Simulation summary

We ran revTPSS on cubic IrIn6Si2O8 in Fm-3m ((001)-plane biaxial strain: -3.6%) and found that its calculated E_gap is 0.00 eV.